crystal; symmetry; system; functional; remark; result; measured
ordered Hf₀.₅Zr₀.₅C; R3̄m; O_C, sublattice concentration 1/14; SCAN; -; density of states N(E) averaged over approximately EF ± 0.4 eV 0.138 states/eV per atom; -
Al₄As₃F₃; Cm; -; PBE; -; me* 0.20 m_e; -
RhIrO4; Cmmm; neutral N interstitial, 24-atom cell; RPBE; -; density of states N(E) averaged over approximately EF ± 0.4 eV 0.465 states/eV per atom; -
V3B2; P4/mbm; (100) surface, 8.6 Å film; LDA; -; work function φ 4.5 eV; -
AlInN₄Y₂; P3m1; -; PBEsol; -; "a-axis length 3.597 Å; lattice parameter c 10.98 Å; theoretical density 5.070 g/cc; mean nearest-neighbour distance 2.084 Å; shortest interatomic distance d_min 1.845 Å"; -
orthorhombic PtSi; -; Va_Pt⁰, calculated in a cell of 32 atoms; r2SCAN; -; density of states N(E) averaged over approximately EF ± 0.4 eV 0.229 states/eV per atom; -
Ca2AsH; P4/mmm; S substituting for As, 1 in 8; PBEsol; -; "a-axis length 4.682 Å; lattice parameter c 3.814 Å; average bond length at the dopant site (8 nearest neighbors) 3.042 Å; change in cell volume per atom -1.540 %"; -
Cu₂Ni; Immm; -; PBE; -; "a-axis length 2.532 Å; cell length b 3.593 Å; lattice parameter c 7.611 Å; theoretical density 8.911 g/cc; mean nearest-neighbour distance 2.522 Å; shortest interatomic distance d_min 2.517 Å"; -
O₈SnTi₃; R3̄; -; rigid-ion Morse (force field); doubtful: the cell and its end members may not have kept one structure; energy relative to the composition-weighted average of SnO₂ and TiO₂ in their Pa3̄ forms -17.53 meV/atom; -
D022-TiGa3; I4/mmm; -; r2SCAN; -; calculated bandgap 0.0 eV; band gap = 0 eV (tetragonal, a metal, no gap)
VSnS4; P2/m; sheet, 2 layers; PBE+D3(BJ); -; work function φ 6.0 eV; -
CrOCl; Pmmn; -; r²SCAN+rVV10; -; calculated bandgap 1.4 eV; band gap = 2.8 eV